Simulation summary

According to r²SCAN, a recoiling Si atom in Si (space group Fd-3m) (bonded to 4 Si, 144-atom cell at 0 K, kicked along [0.69 1 -0.38], 54° from pointing at a bonded neighbour, on a line that passes 1.2 Å from the Si atom 4.3 Å ahead, one trajectory after a recoil of 11.9 eV) (remark: not checked against measurements) has a potential energy over the perfect crystal's (at the trajectory's highest frame) of 10.81 eV. At the RPBE on r²SCAN geometries level, the N knock-on in silicon nitride (β-Si3N4 structure, on a threefold axis, bonded to 3 Si, 182-atom cell at 0 K, kicked along [-0.73 0.22 0.51 1], 40° from pointing at a bonded neighbour, on a line that passes 0.4 Å from the Si atom 4.3 Å ahead, one trajectory after a recoil of 15.7 eV) (remark: not checked against measurements) shows a potential energy over the perfect crystal's (at the trajectory's highest frame) of 11.99 eV. According to r²SCAN, the Al knock-on in alumina (corundum, CN = 6 (O), 190 atoms, 0 K, one run with E_PKA = 39.1 eV, direction [0.57 0.43 -1 -0.31], 3° off a PKA-to-ligand vector, impact parameter b = 0.1 Å to O 1.9 Å ahead) (remark: not checked against measurements) has a potential energy over the perfect crystal's (at the trajectory's highest frame) of 26.93 eV.